Simulation summary

solid C6H18Cl2NSbSi2 (SMILES C[Si](C)(C)[N]([Sb]([Cl])[Cl])[Si](C)(C)C), molecular crystal, space group P-1, 4 formula units per primitive cell
functional: rev-vdW-DF2
shortest non-bonded Sb...H distance between molecules: 3.34 angstrom

cubic In2O3, Sn–vacancy complex (Sn_In–V_O), on the In site with 6 O neighbours at a mean 2.19 Å, net spin 1 μB at charge +2 and 0 μB at charge +1
functional: r²SCAN
remark: one charge is never the lowest (negative U); the pair isn't bound at some charges; from an extrapolated curve; such values missed their lab check
Franck–Condon shift d_FC in charge state +1, from the geometry of charge state +2: 0.49 eV
Huang–Rhys factor for lattice relaxation after the charge-state change +2 → +1, evaluated in charge state +1: 18

MoCl5 + SiH4 reaction MoCl5(g) + 9/2 SiH4(g) → MoSi2(s) + 5/2 SiCl2(g) + 9 H2(g)
functional: ωB97M(2) with measured sublimation enthalpies and rev-vdW-DF2's formation energy of the solid
remark: the same calculation in ωB97M-V missed its lab check
enthalpy of reaction at 298 K: -2.53 eV

zinc-blende GeSi (space group F-43m), interstitial F, ordered model, charge +1
functional: r2SCAN + T-matrix
remark: not checked against measurements; the real, disordered material conducts heat much less well; rough, as an atom is too loosely held to be harmonic; its structure depends on the supercell's size
lowest resonant phonon-scattering frequency, sharp or broad, from the scattering phase shifts: 0.55 THz